First-principles data

Task: estimate the r2SCAN+rVV10 result for GaMe3 adsorbed on Ge(111), with one H on each top Ge atom (0.80 intact molecules per nm²).
Answer: sum of the net atomic Bader charges over the adsorbate -0.05 e and adsorption-induced vacuum level shift 0.19 eV

Task: estimate the rev-vdW-DF2 result for MoI₄ adsorbed on CH₃-precovered Mo(110) with 7.1 CH₃ per nm² (surface cell area 1.12 nm²) (remark: the layer rearranges into a higher form than its reference, and a lower one may exist; an adsorbed state may be short-lived).
Answer: Bader net charge Q_ads -0.89 e, change in surface work function after adsorption 1.37 eV and largest harmonic frequency of the adsorbed species 259 1/cm

Q: What does rev-vdW-DF2 give for the BH₂ adsorbate on Rh(100)?
A: The Bader net charge Q_ads is 0.05 e, the work function change upon adsorption at one adsorbate per 1.16 nm² is 0.01 eV and the largest harmonic frequency of the adsorbed species is 1302 1/cm.

Q: What does rev-vdW-DF2 give for HCHO/Ir(111) precovered with hfac at a density of 1.9 nm⁻² (1.61 nm² cell, hfac: hexafluoroacetylacetonate)?
A: The Bader net charge Q_ads is -0.39 e, the change in surface work function after adsorption is -0.08 eV and the largest harmonic frequency of the adsorbed species is 3028 1/cm.

Task: estimate the rev-vdW-DF2 result for IrF6 adsorbed on Si-terminated IrSi(011) (axes b < a < c) precovered with 19.1 Ir per nm² (1.57 nm² cell).
Answer: Bader net charge Q_ads -1.46 e, change in surface work function after adsorption 1.01 eV and largest harmonic frequency of the adsorbed species 618 1/cm

Q: What does r2SCAN+rVV10 give for OH adsorbed on hydroxylated α-Al2O3(1-102), with 4.1 terminal OH and 4.1 bridging OH per nm² (0.82 intact molecules per nm²) (remark: a bond of the surface opens)?
A: The sum of the net atomic Bader charges over the adsorbate is -0.78 e, the adsorption-induced vacuum level shift is 0.15 eV and the unsigned net spin moment of the adsorbate by Hirshfeld population analysis is 0.02 μ_B.

Q: What does rev-vdW-DF2 give for Ru(dmbd)(CO)3 adsorbed on Al-terminated RuAl(100) precovered with 22.3 Ru per nm² (1.61 nm² cell, dmbd: 2,3-dimethylbutadiene) (remark: an adsorbed state may be short-lived; it may split as it lands; the search may have missed a lower arrangement of the layer)?
A: The Bader net charge Q_ads is -1.06 e, the change in surface work function after adsorption is -0.17 eV and the largest harmonic frequency of the adsorbed species is 3094 1/cm.

Q: What does rev-vdW-DF2 give for SiH₂Cl₂ adsorbed on the Si-terminated NiSi₂(111) surface precovered with 15.6 Si atoms/nm² (surface cell area 1.15 nm²)?
A: The Bader net charge Q_ads is -0.05 e, the change in surface work function after adsorption is -0.18 eV and the largest harmonic frequency of the adsorbed species is 2211 1/cm.